First-principles data

| Compound | Space group | Case | Functional | Result |
|---|---|---|---|---|
| AsGaInN | R3m | - | PW91 | density of electronic states g(E) within roughly 0.2 eV on either side of the Fermi level 0.095 states/eV per atom |
| Al<sub>8</sub>Ti<sub>3</sub>W | Amm2 | point defect Al<sub>Ti</sub><sup>0</sup> (site 3 of 3), 36-atom cell, from the pure elements | GGA-PBEsol | defect formation enthalpy ΔH<sub>f</sub> 1.5 eV |